DFT results

Within r2SCAN+rVV10, one CO molecule in organosilicate glass (SiCOH) with CH2 as a quarter of its bridges (modelled as Si32C16O48H32) (at one cell's lowest site, centred 3.26 Å from the nearest atom of the undisturbed glass, closest contact O to H 3.07 Å, at rest) (remark: the glass is a bond-switching model) is found to have a highest harmonic normal-mode frequency of the gas species with the glass network fixed of 2180 cm^-1, a 2nd highest harmonic eigenfrequency of the guest with the glass immobilised of 100 cm^-1, a 3rd highest harmonic eigenfrequency of the guest with the glass immobilised of 60 cm^-1, a 4th highest harmonic frequency of the guest (host atoms fixed) of 50 cm^-1 and a 5th highest harmonic frequency of the guest (host atoms fixed) of 30 cm^-1.
One He atom in amorphous HfSiO4 (at one cell's lowest site, centred 2.7 Å from the nearest atom of the undisturbed glass, closest contact He to O 2.72 Å, at rest) was studied in r2SCAN+rVV10 (remark: a learned potential made the glass), where its highest harmonic normal-mode frequency of the gas species with the glass network fixed equals 190 cm^-1, its 2nd highest harmonic eigenfrequency of the guest with the glass immobilised equals 100 cm^-1 and its 3rd highest harmonic eigenfrequency of the guest with the glass immobilised equals 60 cm^-1.
Within r2SCAN+rVV10, one H2O molecule in Zr2Al2O7 in the amorphous state (solute at rest in its lowest-energy site in one amorphous cell, centred 1.93 Å from the nearest atom of the solute-free host, minimum solute–host separation r(H–O) = 1.76 Å) (remark: a learned potential made the glass; for the intact gas, which may also react with the glass) is found to have a 7th highest harmonic frequency of the guest (host atoms fixed) of 400 cm^-1, a 8th highest harmonic frequency of the guest (host atoms fixed) of 370 cm^-1 and a 9th highest harmonic frequency of the guest (host atoms fixed) of 280 cm^-1.
Within r2SCAN+rVV10, one Ne atom in amorphous SiBCN with 8% H (modelled as Si28B24N54C8H10) (at one cell's lowest site, centred 3 Å from the nearest atom of the undisturbed glass, closest contact Ne to H 3.00 Å, at rest) (remark: the glass is a bond-switching model) is found to have a highest harmonic normal-mode frequency of the gas species with the glass network fixed of 70 cm^-1 and a 2nd highest harmonic eigenfrequency of the guest with the glass immobilised of 30 cm^-1.
One NH3 molecule in methylated silica glass (SiCOH) with equal numbers of methyl groups and Si atoms (simulation cell Si22C22O33H66) (guest at the transition state in a single cell's bottleneck, centred 1.51 Å from the closest atom of the undisturbed network, shortest nonbonded contact H···H = 2.10 Å) was studied in r2SCAN+rVV10 (remark: the glass is a bond-switching model; one of the path's saddles is unconfirmed, so the barrier may be too low), where its 7th highest harmonic frequency of the guest (host atoms fixed) equals 280 cm^-1, its 8th highest harmonic frequency of the guest (host atoms fixed) equals 160 cm^-1, its 9th highest harmonic frequency of the guest (host atoms fixed) equals 140 cm^-1, its 10th highest harmonic frequency of the guest (host atoms fixed) equals 120 cm^-1 and its 11th highest harmonic frequency of the guest (host atoms fixed) equals 100 cm^-1.
Within r2SCAN+rVV10, one He atom in compacted amorphous SiO2 (guest at the saddle point in one glass model's migration bottleneck, inside a ring with 8 Si and 8 O members, centred 1.93 Å from the nearest atom before gas insertion, tightest contact He to O 2.23 Å) (remark: the glass is a bond-switching model) is found to have a highest harmonic normal-mode frequency of the gas species with the glass network fixed of 560 cm^-1 and a 2nd highest harmonic eigenfrequency of the guest with the glass immobilised of 220 cm^-1.
Within r2SCAN+rVV10, one H2 molecule in hydrogenated amorphous silicon carbide (SiC:H) with 42% H (modelled as Si40C44H60) (at one cell's bottleneck, centred 1.78 Å from the nearest atom of the undisturbed glass, closest contact H to H 1.68 Å, at the transition state) (remark: the glass is a bond-switching model) is found to have a highest harmonic normal-mode frequency of the gas species with the glass network fixed of 4370 cm^-1, a 2nd highest harmonic eigenfrequency of the guest with the glass immobilised of 650 cm^-1, a 3rd highest harmonic eigenfrequency of the guest with the glass immobilised of 460 cm^-1, a 4th highest harmonic frequency of the guest (host atoms fixed) of 310 cm^-1 and a 5th highest harmonic frequency of the guest (host atoms fixed) of 260 cm^-1.
Within r2SCAN+rVV10, one Ar atom in porous organosilicate glass (SiCOH) with two methyl groups to three Si (modelled as Si27C18O45H54) (at one cell's bottleneck, centred 2.52 Å from the nearest atom of the undisturbed glass, closest contact Ar to H 2.83 Å, at the transition state) (remark: the glass is a bond-switching model) is found to have a highest harmonic normal-mode frequency of the gas species with the glass network fixed of 70 cm^-1 and a 2nd highest harmonic eigenfrequency of the guest with the glass immobilised of 50 cm^-1.
One Kr atom in fluorinated silicate glass (SiOF) containing 7 at.% F (Si36F8O68 cell) (guest at the saddle point in one glass model's migration bottleneck, inside a ring with 8 Si and 8 O members, centred 2.41 Å from the nearest atom before gas insertion, tightest contact Kr to O 2.83 Å) was studied in r2SCAN+rVV10 (remark: the glass is a bond-switching model), where its highest harmonic normal-mode frequency of the gas species with the glass network fixed equals 160 cm^-1 and its 2nd highest harmonic eigenfrequency of the guest with the glass immobilised equals 80 cm^-1.
Within r2SCAN+rVV10, one HCl molecule in borophosphosilicate glass with three B and two P to 14 Si (modelled as Si28B6P4O75) (at one cell's bottleneck, in a ring of 5 Si, 1 B, 1 P and 7 O atoms, centred 2.22 Å from the nearest atom of the undisturbed glass, closest contact H to O 2.19 Å, at the transition state) (remark: the glass is a bond-switching model; for the intact gas, which may also react with the glass) is found to have a highest harmonic normal-mode frequency of the gas species with the glass network fixed of 2830 cm^-1, a 2nd highest harmonic eigenfrequency of the guest with the glass immobilised of 430 cm^-1, a 3rd highest harmonic eigenfrequency of the guest with the glass immobilised of 340 cm^-1, a 4th highest harmonic frequency of the guest (host atoms fixed) of 250 cm^-1 and a 5th highest harmonic frequency of the guest (host atoms fixed) of 180 cm^-1.
Within r2SCAN+rVV10, one Ar atom in amorphous Si:H at 10 at.% H concentration (cell composition H12Si108) (transition structure at the limiting constriction of one cell, ring size 16 (all Si), centered 1.36 Å from the closest atom of the pristine network, guest–host d_min = 2.23 Å for Ar···H) (remark: a learned potential made the glass) is found to have a highest harmonic normal-mode frequency of the gas species with the glass network fixed of 240 cm^-1 and a 2nd highest harmonic eigenfrequency of the guest with the glass immobilised of 160 cm^-1.
One Ne atom in Si2N2O in the amorphous state (saddle-point configuration at one model cell's migration bottleneck, inside a ring containing 5 Si, 4 N and 1 O, centre 1.85 Å from the nearest atom of the guest-free glass, minimum guest–host distance 2.19 Å (Ne–O)) was studied in r2SCAN+rVV10 (remark: a learned potential made the glass), where its highest harmonic normal-mode frequency of the gas species with the glass network fixed equals 470 cm^-1 and its 2nd highest harmonic eigenfrequency of the guest with the glass immobilised equals 300 cm^-1.
Within r2SCAN+rVV10, one CH4 molecule in C96H54 model of a-C:H at 36 at% H (at rest in the lowest-energy site of one cell, centered 2.79 Å from the nearest atom of the pristine glass, shortest H–H contact 2.20 Å) (remark: the glass is a bond-switching model) is found to have a 13th highest harmonic frequency of the guest (host atoms fixed) of 110 cm^-1 and a 14th highest harmonic frequency of the guest (host atoms fixed) of 80 cm^-1.
One H2 molecule in Si4O5N2 in the amorphous state (solute at rest in its lowest-energy site in one amorphous cell, centred 3.17 Å from the nearest atom of the solute-free host, minimum solute–host separation r(H–O) = 2.89 Å) was studied in r2SCAN+rVV10 (remark: a learned potential made the glass), where its highest harmonic normal-mode frequency of the gas species with the glass network fixed equals 4340 cm^-1, its 2nd highest harmonic eigenfrequency of the guest with the glass immobilised equals 230 cm^-1, its 3rd highest harmonic eigenfrequency of the guest with the glass immobilised equals 180 cm^-1 and its 4th highest harmonic frequency of the guest (host atoms fixed) equals 160 cm^-1.
Within r2SCAN+rVV10, one Xe atom in hydrogenated amorphous silicon carbonitride (SiCN:H) with 21% H (modelled as Si46N32C26H28) (at one cell's bottleneck, in a ring of 9 Si, 4 C and 5 N atoms, centred 1.3 Å from the nearest atom of the undisturbed glass, closest contact Xe to H 2.36 Å, at the transition state) (remark: the glass is a bond-switching model) is found to have a highest harmonic normal-mode frequency of the gas species with the glass network fixed of 170 cm^-1 and a 2nd highest harmonic eigenfrequency of the guest with the glass immobilised of 110 cm^-1.
One NH3 molecule in organosilicate glass (SiCOH) with CH3/Si = 1/3 (Si30C10O55H30 model) (at one cell's bottleneck, in a ring of 13 Si and 13 O atoms, centred 1.11 Å from the nearest atom of the undisturbed glass, closest contact H to H 2.08 Å, at the transition state) was studied in r2SCAN+rVV10 (remark: the glass is a bond-switching model; a lower path may be missing; the top is approximate, as no saddle converged), where its 7th highest harmonic frequency of the guest (host atoms fixed) equals 360 cm^-1, its 8th highest harmonic frequency of the guest (host atoms fixed) equals 320 cm^-1, its 9th highest harmonic frequency of the guest (host atoms fixed) equals 210 cm^-1, its 10th highest harmonic frequency of the guest (host atoms fixed) equals 180 cm^-1 and its 11th highest harmonic frequency of the guest (host atoms fixed) equals 140 cm^-1.
Within r2SCAN+rVV10, one Xe atom in Si42C10O64 model of amorphous silicon oxycarbide containing 9 at.% carbon and no hydrogen (solute at rest in its lowest-energy site in one amorphous cell, centred 3.55 Å from the nearest atom of the solute-free host, minimum solute–host separation r(Xe–O) = 3.56 Å) (remark: the glass is a bond-switching model) is found to have a highest harmonic normal-mode frequency of the gas species with the glass network fixed of 40 cm^-1, a 2nd highest harmonic eigenfrequency of the guest with the glass immobilised of 20 cm^-1 and a 3rd highest harmonic eigenfrequency of the guest with the glass immobilised of 20 cm^-1.
Within r2SCAN+rVV10, one Ne atom in phosphorus-doped oxide (PSG) with 1 P per 8 Si (Si32P4O74 cell) (saddle-point configuration at one model cell's migration bottleneck, inside a ring containing 5 Si, 1 P and 6 O, centre 2.13 Å from the nearest atom of the guest-free glass, minimum guest–host distance 2.40 Å (Ne–O)) (remark: the glass is a bond-switching model) is found to have a highest harmonic normal-mode frequency of the gas species with the glass network fixed of 290 cm^-1 and a 2nd highest harmonic eigenfrequency of the guest with the glass immobilised of 220 cm^-1.
Within r2SCAN+rVV10, one CO2 molecule in SiO2 (amorphous, Si:OH = 6:1, model formula Si36O75H6) (at rest in the lowest-energy site of one cell, centered 3.02 Å from the nearest atom of the pristine glass, shortest O–O contact 2.99 Å) (remark: the glass is a bond-switching model) is found to have a 7th highest harmonic frequency of the guest (host atoms fixed) of 80 cm^-1, a 8th highest harmonic frequency of the guest (host atoms fixed) of 60 cm^-1 and a 9th highest harmonic frequency of the guest (host atoms fixed) of 60 cm^-1.
Within r2SCAN+rVV10, one Ar atom in amorphous SiN:H containing 20 at.% hydrogen (modeled as Si44N62H26) (saddle-point configuration at the bottleneck of a single glass model, ring made of 7 Si and 7 N, centered 1.12 Å from the nearest atom of the undeformed glass, closest gas–glass pair Ar–H at 2.01 Å) (remark: the glass is a bond-switching model) is found to have a highest harmonic normal-mode frequency of the gas species with the glass network fixed of 280 cm^-1 and a 2nd highest harmonic eigenfrequency of the guest with the glass immobilised of 210 cm^-1.
Within r2SCAN+rVV10, one NH3 molecule in amorphous SiCN:H dielectric whose H atomic fraction is 39% (represented by Si36N22C28H54) (solute at rest in its lowest-energy site in one amorphous cell, centred 0.33 Å from the nearest atom of the solute-free host, minimum solute–host separation r(N–Si) = 1.80 Å) (remark: the glass is a bond-switching model; bonds of the glass change) is found to have a highest harmonic normal-mode frequency of the gas species with the glass network fixed of 3500 cm^-1, a 2nd highest harmonic eigenfrequency of the guest with the glass immobilised of 2960 cm^-1, a 3rd highest harmonic eigenfrequency of the guest with the glass immobilised of 2580 cm^-1, a 4th highest harmonic frequency of the guest (host atoms fixed) of 1630 cm^-1, a 5th highest harmonic frequency of the guest (host atoms fixed) of 1510 cm^-1 and a 6th highest harmonic frequency of the guest (host atoms fixed) of 1370 cm^-1.
Within r2SCAN+rVV10, one HCl molecule in amorphous SiOCN with 11% H (modelled as Si40O40N18C10H14) (at one cell's bottleneck, centred 1.96 Å from the nearest atom of the undisturbed glass, closest contact H to O 2.07 Å, at the transition state) (remark: the glass is a bond-switching model; for the intact gas, which may also react with the glass) is found to have a highest harmonic normal-mode frequency of the gas species with the glass network fixed of 2860 cm^-1, a 2nd highest harmonic eigenfrequency of the guest with the glass immobilised of 440 cm^-1, a 3rd highest harmonic eigenfrequency of the guest with the glass immobilised of 240 cm^-1, a 4th highest harmonic frequency of the guest (host atoms fixed) of 140 cm^-1 and a 5th highest harmonic frequency of the guest (host atoms fixed) of 110 cm^-1.